rSCAN predicts that GaAs (-2.4% uniaxial strain along [110]) has an energy relative to the unstrained structure of 5.343 meV atom⁻¹ and an axial stress under uniaxial loading (tensile positive) of -3.127 GPa.
GFN1-xTB (tight binding) predicts that Ge3Si (P-4m2) (+4.5% uniaxial strain along [001], other dimensions held) has an energy relative to the unstrained structure of 15.23 meV atom⁻¹ and an axial stress under uniaxial loading (tensile positive) of 4.441 GPa.
r²SCAN gives O3-NaCoO2 (R-3m) (+1% biaxial strain in the (0001) plane, other dimensions held) an energy relative to the unstrained structure of 2.452 meV atom⁻¹ and a mean in-plane stress (negative in compression) of 4.354 GPa.
PET-OMat-S (machine-learned potential) predicts that NaSbF$_6$ (Fm$\bar{3}$m) (+1.5% uniaxial strain along [111]) has an energy relative to the unstrained structure of 0.189 meV atom⁻¹ and an axial stress under uniaxial loading (tensile positive) of 0.218 GPa.
PET-MAD-S 1.6 (machine-learned potential) gives GeSiC$_2$ (P$\bar{4}$m2) (+0.5% uniaxial strain along [001]) an energy relative to the unstrained structure of 0.265 meV atom⁻¹ and an axial stress under uniaxial loading (tensile positive) of 1.477 GPa.
r²SCAN gives NaPF$_6$ (Fm$\bar{3}$m) (+4.5% biaxial strain in the (001) plane, other dimensions held) (remark: doubtful) an energy relative to the unstrained structure of 8.455 meV atom⁻¹.
GGA-PBEsol gives BeZnS$_2$ (R3m) (+1.5% uniaxial strain along [0001]) an energy relative to the unstrained structure of 1.719 meV atom⁻¹ and an axial stress under uniaxial loading (tensile positive) of 2.333 GPa.
r²SCAN gives ceria (CeO$_2$) (-0.75% biaxial strain in the (001) plane) an energy relative to the unstrained structure of 2.301 meV atom⁻¹ and a mean in-plane stress (negative in compression) of -3.122 GPa.
r²SCAN predicts that rocksalt LiCl (Fm$\bar{3}$m) (+1.5% biaxial strain in the (110) plane) has an energy relative to the unstrained structure of 1.739 meV atom⁻¹ and a mean in-plane stress (negative in compression) of 1.228 GPa.
r²SCAN predicts that Ag (+0.75% biaxial strain in the (001) plane) (remark: doubtful: the k-mesh, or the interpolation on it, may be too coarse) has an energy relative to the unstrained structure of -0.459 meV atom⁻¹ and a mean in-plane stress (negative in compression) of -0.034 GPa.
PET-OMAD-S+D3(BJ) (machine-learned potential) predicts that antiperovskite Sr$_3$NSb (+0.8% biaxial strain in the (111) plane) has an energy relative to the unstrained structure of 1.296 meV atom⁻¹ and a mean in-plane stress (negative in compression) of 0.990 GPa.
r²SCAN predicts that ScGaN$_2$ (P3m1) (+1% biaxial strain in the (0001) plane) has an energy relative to the unstrained structure of 1.919 meV atom⁻¹ and a mean in-plane stress (negative in compression) of 2.413 GPa.
PET-MAD-S 1.6 (machine-learned potential) predicts that B2 ZrRu (+3% biaxial strain in the (001) plane) has an energy relative to the unstrained structure of 33.15 meV atom⁻¹ and a mean in-plane stress (negative in compression) of 9.559 GPa.
GGA-PBEsol gives InAlO$_3$ (R3m) (-1% biaxial strain in the (0001) plane) an energy relative to the unstrained structure of 2.708 meV atom⁻¹ and a mean in-plane stress (negative in compression) of -3.710 GPa.
GGA-PBEsol predicts that GeSi$_3$ (P3m1) (-1.5% uniaxial strain along [0001], other dimensions held) has an energy relative to the unstrained structure of 2.991 meV atom⁻¹ and an axial stress under uniaxial loading (tensile positive) of -3.125 GPa.
LDA gives PbFCl-type LaSF (+1.5% biaxial strain in the (001) plane) an energy relative to the unstrained structure of 4.063 meV atom⁻¹ and a mean in-plane stress (negative in compression) of 2.318 GPa.
GGA-PBE predicts that GaBAs2 (P-4m2) (+2.4% biaxial strain in the (001) plane) has an energy relative to the unstrained structure of 10.75 meV atom⁻¹ and a mean in-plane stress (negative in compression) of 3.652 GPa.
optB88-vdW gives cubic BAs (F-43m) (-1.5% uniaxial strain along [110]) an energy relative to the unstrained structure of 2.944 meV atom⁻¹ and an axial stress under uniaxial loading (tensile positive) of -4.512 GPa.
PET-MAD-S 1.6 (machine-learned potential) gives cubic antiperovskite MgCNi$_3$ (-1% biaxial strain in the (001) plane) an energy relative to the unstrained structure of 2.400 meV atom⁻¹ and a mean in-plane stress (negative in compression) of -3.626 GPa.
GGA-PBE predicts that MgZnTe2 (P-4m2) (-3% biaxial strain in the (001) plane) has an energy relative to the unstrained structure of 9.356 meV atom⁻¹ and a mean in-plane stress (negative in compression) of -1.574 GPa.
GGA-PBE gives lonsdaleite Si (+1% biaxial strain in the (0001) plane) an energy relative to the unstrained structure of 2.744 meV atom⁻¹ and a mean in-plane stress (negative in compression) of 2.118 GPa.
revPBE gives antifluorite Li$_2$S (+1.5% shear strain between [110] and [001]) an energy relative to the unstrained structure of 0.316 meV atom⁻¹ and a shear stress τ of 0.424 GPa.
PET-OMat-S (machine-learned potential) gives InAl$_2$N$_3$ (I$\bar{4}$m2) (-3% biaxial strain in the (001) plane) an energy relative to the unstrained structure of 15.92 meV atom⁻¹ and a mean in-plane stress (negative in compression) of -7.186 GPa.
MACE-MPA-0 (machine-learned potential) gives AlBP2 (R3m) (-1.5% biaxial strain in the (11-20) plane, other dimensions held) an energy relative to the unstrained structure of 4.786 meV atom⁻¹ and a mean in-plane stress (negative in compression) of -3.266 GPa.